First-principles data

InSc3O in Pm-3m, no. 221; PBEsol; 300 K nanowire resistivity for a square cross section 8 nm on a side 41.1 μΩ-cm
TiTaN in P3m1; the Boltzmann equation for a metal (r²SCAN, scaled by Ziman's formula, with PBEsol's spin-orbit correction); Ziman resistivity ρ_e-ph at T = 77 K (r²SCAN plus SOC correction, if any) 2.02 μΩ-cm
IrRu2 in Cmcm, no. 63; r2SCAN; cell volume per atom 13.7 Å³ per atom
GaLa2N3 in C2/c, no. 15; r²SCAN+rVV10; E_f -1.33 eV atom⁻¹
Mo2ScZn3O8 in P-1, no. 2; derived from Berry phases for the Born charges (r²SCAN+U); maximum principal value of the molybdenum Born effective charge tensor 5.70 e
In2GeSe in I-42d, (110) surface; r²SCAN+rVV10; surface energy per unit area 0.59 J/m²
AlSiTe in P-3m1, no. 164; r2SCAN; bulk modulus B_0 25 GPa
AlSiO3 in P-31m, no. 162, temperature: 300; HSE06; largest principal value of the lattice thermal conductivity tensor at 300 K (HSE06, phonon BTE) 66.21 W/(m·K); orientation-averaged phonon thermal conductivity at 300 K excluding phonon-isotope scattering (BTE with the HSE06 hybrid functional) 59.55 W/(m·K); relative contribution of four-phonon processes to the scattering of heat-carrying modes at 300 K, from the Boltzmann transport equation with HSE06 1.8 %; phonon mean-free-path at a normalised accumulated thermal conductivity of 0.5 at 300 K (Peierls–Boltzmann equation, HSE06) 134.6 nm; lattice contribution to the a-axis thermal conductivity at 300 K (HSE06 + BTE) 66.21 W/(m·K); lattice thermal conductivity κ_b at 300 K from HSE06 BTE calculations 66.21 W/(m·K)
Ga2Se5 in C2/m, no. 12, start: r²SCAN; G₀W₀@r²SCAN; minimum direct gap from r²SCAN-based G₀W₀ 2.38 eV; energy of the minimum direct gap above E_g in r²SCAN-based G₀W₀ 0.38 eV
pyrochlore Mn2Ho2O7; r²SCAN+U; shear elastic modulus 124 GPa; tensile modulus 312 GPa
ordered Mg0.75Zn0.25Te in I-42m, no. 121, temperature: 300; r²SCAN+rVV10; lattice thermal conductivity κ_L in the c direction at 300 K from the phonon BTE with the r2SCAN functional 10.89 W/(m·K)
Ge3As2P in C2/m, no. 12; Boltzmann equation in r²SCAN+rVV10; mean relative phonon linewidth at 300 K (r2SCAN) 0.4 %